DFT results

crystal  symmetry  case  method  remark  result
Zr2ScRhCu2Al3  Amm2  -  DFT (r2SCAN)  -  mixing enthalpy with respect to P-62m Zr3RhCu2Al3 and P-62m Sc3RhCu2Al3 2.878 meV atom⁻¹
Ga2In3Sb5  #8  neutral Sb vacancy (VSb) (next to 1 Ga and 3 In), 30-atom cell, from the pure elements  DFT (PBEsol)  -  formation energy E_f 2.21 eV
Pt4Ag4Mn  #8  -  BEEF-vdW  doubtful: it includes the strain energy of another functional's geometry  E_form -0.01 eV atom⁻¹
Ca2RhGeSn  C2/m  neutral Ca vacancy (6-fold site), 30-atom cell  HISS  -  electronic density of states near the Fermi level (within about 0.4 eV) 0.344 states/eV per atom
AlScYMg  #216  Ca dopant on an Y site (CaY), 1 in 8  DFT (PBEsol)  -  electronic density of states near the Fermi level (within about 0.4 eV) 0.659 states/eV per atom
antifluorite Mg2C  -  Se dopant on a Mg site (SeMg), 6.25% Se  hybrid DFT (HSE06)  -  cell parameter a 5.519 Å; average bond length at the dopant site (4 nearest neighbors) 2.396 Å; ΔV_atom/V_atom 5.072 %
SiSb4Te7  #164  Sn dopant on a Sb site (SnSb) (site 1 of 2), 1 in 12  r2SCAN+rVV10  -  cell parameter a 4.236 Å; lattice constant c 23.85 Å; average bond length at the dopant site (6 nearest neighbors) 3.118 Å; ΔV_atom/V_atom -0.606 %
CaY2Te3  P-3m1  neutral Y interstitial, 24-atom cell  DFT (r2SCAN)  -  electronic density of states near the Fermi level (within about 0.4 eV) 0.483 states/eV per atom
(10-10)-oriented Ga3RuCa2 surface  #194  14.2 Å film  hybrid DFT (HSE06)  -  computed Eg 0.00 eV
MoFeO4Cl  #129  isolated sheet, 2 layers  HSE03  not the ground state  electron affinity (EA) 6.43 eV
AlAg2Cu2Ti  #38  -  LAK  doubtful: it includes the strain energy of another functional's geometry  mixing enthalpy with respect to Cmmm TiCu4Al and Cmmm TiAg4Al 44.19 meV atom⁻¹
TaHfVC3  #156  neutral Hf vacancy (Vac(Hf)), 24-atom cell  rSCAN  -  electronic density of states near the Fermi level (within about 0.4 eV) 0.329 states/eV per atom
Ca2Pd6Ge3  P-62m  (10-10) surface, 6.3 Å film  SOGGA  -  electronic density of states near the Fermi level (within about 0.2 eV) 0.499 states/eV per atom
NiMnSe3S  #8  -  PBEsol+DMFT  -  largest paramagnetic-state d-shell local moment at long times 2.867 Bohr magnetons; largest instantaneous d-shell magnetic moment 3.163 Bohr magnetons
Li4NaNBr2  #166  neutral Na vacancy (VNa), 32-atom cell  hybrid DFT (HSE06)  -  computed largest Eg near the Fermi energy 3.060 eV; computed gap between the highest occupied and lowest unoccupied levels 0.000 eV
(11-20)-oriented HgK4P2 surface  #166  5.6 Å film  DFT (r2SCAN)  -  mean NN distance 2.850 Å; distance between the top and bottom atomic planes of the slab 3.358 Å; minimum distance between any two atoms 2.392 Å